DFT results

compound	system	functional	remark	energy change on moving the solute from a substitutional site in bulk Mo to the segregation site [eV]
selenium solute at the Σ9 (114)[1$\bar{1}$0] coincidence-site-lattice symmetric tilt boundary in bcc molybdenum	substituting for Mo 1.3 Å from the boundary plane, one solute atom per 0.84 nm²	r²SCAN	this method missed its lab check	-1.36